InSbS3, sheet / rSCAN (remark: doubtful: it includes the strain energy of another functional's geometry) / ΔHf -0.5 eV/atom
Ti2Fe4SnC [P4/mmm] / PBEsol (remark: doubtful) / ΔHf 0.2 eV/atom
VMnO4 [No. 65] / PBEsol / ΔHf -2.1 eV/atom
GeSiCSn [P3m1] / r²SCAN (remark: doubtful: it includes the strain energy of another functional's geometry) / ΔHf 0.4 eV/atom
Hf6AlSiC4 [No. 187] / LDA / ΔHf -0.9 eV/atom
HfSnCl8 [No. 3] / PET-MAD-S 1.6+D3(BJ) (machine-learned potential) / ΔHf -1.7 eV/atom
B3P2Sb [No. 44] / MACE-MPA-0 (machine-learned potential) / ΔHf 0.0 eV/atom
SrPbTi2O6 [No. 123] / vdW-DF-cx / ΔHf -3.1 eV/atom
V2WMoS8 [Pmm2] / PBE+D3(BJ) / ΔHf -1.0 eV/atom
SiPb [No. 216] / PBEsol / ΔHf 0.5 eV/atom
BaSrCd4Si4 [No. 8] / PBE+D3 (remark: doubtful: it includes the strain energy of another functional's geometry) / ΔHf -0.1 eV/atom
Ga2Al3P2As3 [Cm] / PBEsol (remark: doubtful: it includes the strain energy of another functional's geometry) / ΔHf -0.4 eV/atom
K5Mn2Tl11 [No. 38] / PBE / ΔHf 0.0 eV/atom
AlB3N3P [No. 25] / PBE+D3(BJ) / ΔHf -0.5 eV/atom
Cs4MnCo3F12 [No. 12] / PBE+U / ΔHf -2.7 eV/atom
PdNiSn2 [No. 164] / SevenNet-0 (machine-learned potential) / ΔHf -0.4 eV/atom
AlTaO4 [No. 15] / PBE (remark: doubtful: it includes the strain energy of another functional's geometry) / ΔHf -2.8 eV/atom
Sc2In3BN6 [No. 8] / PET-OMat-S (machine-learned potential) / ΔHf -0.5 eV/atom
Eu2PtNi6P4 [Pmn21] / PBE+U / ΔHf -0.7 eV/atom
3C-SiC [F-43m] / SevenNet-l3i5 (machine-learned potential) / ΔHf -0.3 eV/atom; vs expt.: formation enthalpy -65.3 kJ/mol, or -0.338 eV/atom (cubic, beta, 298.15 K)
Mg2Zn4S5Se [No. 156] / MS2 (remark: doubtful: it includes the strain energy of another functional's geometry) / ΔHf -1.0 eV/atom
Ti4AlN3 [P63/mmc] / PW91 / ΔHf -1.7 eV/atom
IrCu2 [No. 139] / PBEsol / ΔHf 0.1 eV/atom
GeZrO3 [No. 99] / rVV10 (remark: doubtful: it includes the strain energy of another functional's geometry) / ΔHf -2.5 eV/atom
CdCoS2 [No. 160] / PET-OMat-S (machine-learned potential) / ΔHf -0.3 eV/atom
AuAlOSe [No. 129] / MACE-MPA-0 (machine-learned potential) / ΔHf -1.3 eV/atom
Pb2ZrTiO6 [No. 25], space group Pmm2 prior to optimization / SevenNet-0 (machine-learned potential) / ΔHf -2.4 eV/atom
GeBi2Se2Te2 [No. 119] / optB86b-vdW / ΔHf -0.1 eV/atom
PtPd2NiSi4 [Pm] / PBEsol / ΔHf -0.6 eV/atom
BaSrTi2O6 [No. 44] / MACE-MPA-0 (machine-learned potential) / ΔHf -3.3 eV/atom
L12 MnNi3 [No. 221] / SevenNet-l3i5 (machine-learned potential) / ΔHf -0.1 eV/atom
Hf2GeSiO8 [R3m] / PBE / ΔHf -2.8 eV/atom